DFT results

At the RPBE//r2SCAN+rVV10 level, the etch step (*N)SiF3 + HF(g) + H2O(g) → *NH + H2O(g) + SiF4(g) (HF breaking the last Si-N back bond, with H2O as the proton's relay; once the site has reacted with 2 HF) on a-Si3N4 with 4.3 NH2/nm² and 4.3 NH/nm² (at the Si that starts bonded to F at 1.58, F at 1.58, F at 1.58 and N at 1.67 Å, whose 1.67 Å bond breaks, 1.16 nm² cell) (remark: not checked against measurements; a proton is already shared or passed in the adsorbed state; one patch of a glass that a learned potential made; one site of one small amorphous model; the surface is metastable, as it has a lower form) shows a combined adsorption energy E_ads of both molecules in the pre-reaction complex (negative if favourable) of -0.67 eV. At the ωB97M-V//r2SCAN+rVV10 level, the etch step (*O)Si(OH)3 + H2O(g) + H2O(g) → *OH + H2O(g) + Si(OH)4(g) (H2O breaking the last Si-O back bond, with a second H2O as the proton's relay; once the site has reacted with 1 H2O) on a-SiO2, surface OH number density = 4.1 per nm² (at a site where one Si atom starts bonded to O at 1.61, O at 1.62, O at 1.63, O at 1.64 Å, 1.45 nm² cell) (remark: not checked against measurements; one patch of a glass that a learned potential made; one site of one small amorphous model; the surface is metastable, as it has a lower form) shows a combined adsorption energy of the two reactant molecules before reaction (negative = exothermic) of -1.26 eV, a net reaction energy including product desorption, relative to the separated reactants of 0.77 eV, a ΔE (separated reactants → separated products, best site) of 0.71 eV, an energy of reaction from the isolated reactants to the adsorbed products, without desorption of -0.99 eV and a desorption energy (E_des) of both product molecules of 1.76 eV. At the rev-vdW-DF2//r2SCAN+rVV10 level, the etch step (*N)(*O)2Si(NH2) + HF(g) + H2O(g) → (*N)(*O)2SiF + H2O(g) + NH3(g) (HF replacing NH2, with H2O as the proton's relay) on amorphous Si2N2O surface with 1.7 NH2/nm², 3.4 OH/nm² and 3.4 NH/nm² (at the Si that starts bonded to O at 1.63, O at 1.64, N at 1.71 and N at 1.72 Å, whose 1.71 Å bond breaks, 1.18 nm² cell) (remark: not checked against measurements; one patch of a glass that a learned potential made; one site of one small amorphous model; the surface is metastable, as it has a lower form) shows a combined adsorption energy E_ads of both molecules in the pre-reaction complex (negative if favourable) of -1.64 eV.